DFT results

Compound, Case, Theory, Remark, Result
isolated slab with 6 metal-atom layers built from bulk ferroelectric Pca21 Hf0.5Zr0.5O2 in the (001) orientation, "polar axis c, Hf and Zr in alternate planes, with 1 × (3 O replaced by 2 N) on each face per 26 Å² cell, faces named by its polarization as cut", HSE06 on r2SCAN+rVV10 geometries, "not checked against measurements; the film left that phase as it relaxed, and what it became depends on the search; rough, as the bare film leaves this phase", "total energy change from the clean film per replacement of 3 O by 2 N, with NH3 uptake and H2O release (exothermic if negative) 5.167 eV"
single gas-phase pair of neutral Ar and Ni atoms, lowest-energy electronic state found, scalar-relativistic r2SCAN, -, HOMO level at 0.2 Å separation -3.91 eV; HOMO level at 0.25 Å separation -2.41 eV; HOMO level at 0.3 Å separation -3.89 eV; HOMO level at 0.35 Å separation -3.52 eV; HOMO level at 0.4 Å separation -3.26 eV; HOMO level at 0.45 Å separation -3.06 eV